Calculated properties

| crystal | symmetry | case | method | remark | result |
|---|---|---|---|---|---|
| a free-standing (-111) film of 6 cation layers cut from monoclinic (P21/c) ZrO2 | - | bare, doped with 1 Ce for Zr per 44 Å² cell, dopants in the second cation layer | LDA on r2SCAN+rVV10 geometries | the same calculation in r2SCAN+rVV10 missed its lab check | energy change on moving Ce from the film's middle to the site, negative if favorable -0.040 eV per Ce |
| hydroxylated α-Al₂O₃(0001) surface with 15.3 bridging OH groups per nm² | - | C atom (in CH3Al; bonded to 3 H and Al) of the adsorbed product of the step O-H* + O-AlMe2* → (O)2AlMe* + CH4 (earlier: AlMe3 monomer binds at O-H and loses Me as CH4), adsorbed at an areal density of 0.73/nm² | r2SCAN ΔSCF on r2SCAN+rVV10 geometries | not checked against measurements; the product may have lower forms | ΔBE(C 1s) vs. C bonded to 3 H and Al in AlMe3(g) -1.68 eV; initial-state contribution to the C 1s core-level shift relative to C bonded to 3 H and Al in gas-phase AlMe3 -0.94 eV |
| platinum dialuminide | Fm3̄m, #225 | Sc at the Al position (Sc_Al), chemical potentials bounded by the elemental phases or spontaneous vacancy formation, competing compounds not considered | r²SCAN | not checked against measurements | solution energy of Sc under Pt-rich conditions, relative to bulk Sc -1.53 eV; solution energy of Sc under Al-rich conditions, relative to bulk Sc -0.08 eV |
| alpha-quartz silicon(IV) oxide | - | S-Zr pair (S_O–Zr_Si), total magnetization (μB): 0 for q = 0, 1 for q = -1 | HISS | such barriers missed their lab check, and real ones can be far lower | classical electron capture barrier at charge 0 from the configuration coordinate diagram 0.00 eV; Marcus barrier height for electron trapping at the defect with charge 0 0.00 eV |
| hafnon (hafnium(IV) silicate) | - | Ti-vacancy pair (Ti_Hf–V_Si), charge -1, spin 1/2, about C2v symmetry, nucleus: Ti with 6 O at 1.75 to 2.37 Å, part of the defect, 3.43 Å from the atom with the most spin | r2SCAN on HSE06 geometries | transition-metal guests' couplings missed their lab check; in a test radical the isotropic part was over 25% off the all-electron value | ⁴⁷Ti isotropic hyperfine coupling constant 0.07 MHz; dipolar hyperfine constant T for ⁴⁷Ti (A∥ = a_iso + 2T) -0.07 MHz |
| the reaction Mo(C6H6)2* → Mo(cyclo[CCHCHCHCHCH])(C6H6)* + H* on Si-terminated tetragonal MoSi2(112) precovered with 1.2 C6H6 per nm² | - | 1.65 nm² cell | harmonic transition-state theory on rev-vdW-DF2 | this method missed its lab check on clean surfaces' barriers; may be too fast, as any rise to the separated fragments isn't counted | log10 of the probability of reaction per impinging gas molecule at 300 °C, provided the layer does not block it -5.9 |
| encounter complex of the gas-phase oxidative addition Rh(Me-amd)(CO) + HBr -> RhH(Me-amd)Br(CO) | - | singlet; Me-amd: N,N'-dimethylacetamidinate | r2SCAN-D4//ωB97X-D3(BJ) | not checked against measurements | enthalpy at 298 K with respect to the infinitely separated reactants -80.5 kJ/mol |
| wurtzite gallium mononitride | P6₃mc, #186 | Al-Mn pair (Al_Ga–Mn_Ga), charge -1, spin 5/2, about C1 symmetry, nucleus: Ga with 4 N at 1.91 to 1.96 Å, 3.19 Å from the atom with the most spin | HSE06 | the isotropic part lacks core polarization | isotropic hyperfine parameter a(⁶⁹Ga) 8.63 MHz; ⁶⁹Ga anisotropic hyperfine parameter b (A∥ = a + 2b) 0.60 MHz |
| the aqueous conversion of [WCl(OH)4(H2O)]⁻ (octahedral, triplet) to [WCl(OH)4]⁻ (trigonal bipyramidal, triplet) | - | balanced by liquid water | LC-ωPBE-D3(BJ)/SMD//B3LYP-D4 with no outer waters | not checked against measurements | standard Gibbs free energy change at 25 °C -1.2 kJ/mol |
| amorphous GaZnO_x (Ga/Zn = 1/5) | - | Zn atom (bonded to 4 O; 3.90 Å from the defect) at an O vacancy (charge 0; the missing O was bonded to 4 Zn; nearest metals Zn at 1.5 Å, Zn at 1.5 Å, Zn at 1.9 Å, Zn at 2.4 Å and Zn at 3.4 Å) | r²SCAN | not checked against measurements; a learned potential made the glass; with the core hole its sign may differ | initial-state Zn 1s core-level shift (CLS) from the mean Zn binding energy in the defect-free film 0.06 eV; initial-state chemical shift of the Zn 1s XPS binding energy from the same atom's defect-free value 0.02 eV |
| iridium | Fm3̄m, #225 | cleavage through a sheet of Li on Ir sites in the (111) plane, 3.91 Li atoms/nm² (1 per 4 primitive surface cells), charge-neutral supercell, cleaved between atomic layers 2.22 Å apart | r²SCAN | not checked against measurements | relaxed W_sep (total for the two surfaces) 5.05 J/m2 |
| argutite (germanium(IV) oxide) | - | As-Si pair (As_Ge–Si_Ge), most stable configuration of each charge state | HSE06 | not checked against measurements | change in charged-state formation energy at E_F = VBM, q = -1, hydrostatic ΔV/V = -1.5% 135 meV; change in charged-state formation energy at E_F = VBM, q = -1, hydrostatic ΔV/V = +1.5% -133 meV; formation energy at -2% (001) biaxial strain relative to the unstrained crystal, charge state -1, Fermi level at the valence band maximum 184 meV; formation energy at +2% (001) biaxial strain relative to the unstrained crystal, charge state -1, Fermi level at the valence band maximum -144 meV; strain-induced shift in formation energy for charge state q = -1 with E_F at the valence band maximum, uniaxial stress along [100], ε = -1% 28 meV; strain-induced shift in formation energy for charge state q = -1 with E_F at the valence band maximum, uniaxial stress along [100], ε = +1% -18 meV |